Calculated properties

With rev-vdW-DF2, we obtain for Ta$_{2}$Nb$_{2}$Ru in I4/mmm a DOS within ~0.4 eV of E$_{F}$ of 0.658 states/eV per atom.
With HSE06 hybrid DFT, we obtain for LaAuZn$_{2}$In in I-4m2 a DOS within ~0.4 eV of E$_{F}$ of 0.526 states/eV per atom.
Calculations on the Fe$_{Co}$ defect in Co$_{2}$Pd$_{9}$Au in P4/mmm (1/8 substitution) with DFT (PBEsol) yield a DOS within ~0.4 eV of E$_{F}$ of 1.249 states/eV per atom, a near-E$_{F}$ spin polarization of -47.59 %, a total spin magnetic moment of the cell of 28.76 μB and a max. atomic spin moment m$_{s}$ of 3.290 μB.
With DFT-LDA, we obtain for the neutral V$_{Pd}$ defect (10-fold site) in Pd$_{7}$InBi$_{2}$Te$_{2}$ in I4/mmm (24-atom host supercell) a DOS within ~0.4 eV of E$_{F}$ of 0.445 states/eV per atom.